the reaction Co(CO)3(NO)* → Co(CO)2(NO)* + CO* on Si-terminated CoSi2(111) precovered with 5.4 CH3 per nm², 1.12 nm² cell by RPBE//rev-vdW-DF2 (remark: the surface itself rearranges; any barrier to entering the layer is left out) -> ETS − E(gas-phase reactant) 1.55 eV
reaction Ru(CH2CHCHCH2)(PhEt)* → Ru(CH2CHCHCH2)* + PhEt* on Ru(0001) precovered with 7.5 H per nm², 1.59 nm² cell, PhEt: ethylbenzene by optB88-vdW//rev-vdW-DF2 (remark: the same calculation in rev-vdW-DF2 missed its lab check on clean surfaces' barriers) -> ETS − E(gas-phase reactant) -3.10 eV, transition-state destabilisation relative to the clean surface, both energies referenced to the gas (positive = less stable) 0.05 eV